Computed values

According to r2SCAN ΔSCF on r2SCAN+rVV10 geometries, a surface Hf atom (bonded to 6 O, and to Cl of the adsorbate; 1.8 Å below the adsorbate-free surface's top heavy atom; one of 2 alike) beside the adsorbed product of the step O-H* + ZrCl4 → O-ZrCl3* + HCl on hydroxylated m-HfO₂(-111) with terminal and bridging OH coverages of 2.3 and 2.3 nm⁻² (coverage = 0.76/nm2) (remark: its lab check passed, but had no case like this; its calibration, in a metal, may not carry over; the product may have lower forms; less sure for a transition metal in a compound) has a core-level Hf 4f7/2 binding energy (from the vacuum level of the adsorbate-free surface, calibrated to one measured line) of 21.46 eV. At the HSE06 ΔSCF on r2SCAN+rVV10 geometries level, a Hf atom (in AlCl3HHfO2; bonded to O and 3 Cl, and to O of the surface) of the adsorbed product of the step Al-O-H* + HfCl4 → Al-O-HfCl3* + HCl (earlier: AlMe3 monomer binds at O-H and loses Me as CH4, then H2O replaces the grafted group's Me with OH, releasing CH4 (twice)) on (101)-oriented α-cristobalite SiO₂ with a single-silanol surface concentration of 4.9 × 10¹⁴ cm⁻² (coverage = 0.61/nm2) (remark: its lab check passed, but had no case like this; its calibration, in a metal, may not carry over; the product may have lower forms; less sure for a transition metal in a compound) shows a core-level Hf 4f7/2 binding energy (from the vacuum level of the adsorbate-free surface, calibrated to one measured line) of 22.90 eV. At the r2SCAN ΔSCF on r2SCAN+rVV10 geometries level, a Hf atom (in Cl3Hf; bonded to 3 Cl, and to Si of the surface) of the adsorbed product of the step Si-H* + HfCl4 → Si-HfCl3* + HCl on H-capped Si(110) with H bonded 1:1 to the top-layer Si atoms (coverage = 0.80/nm2) (remark: its lab check passed, but had no case like this; its calibration, in a metal, may not carry over; the product may have lower forms; less sure, as electrons probably drifted into a level that the hole pulls down; less sure for a transition metal in a compound) shows a core-level Hf 4f7/2 binding energy (from the vacuum level of the adsorbate-free surface, calibrated to one measured line) of 21.70 eV.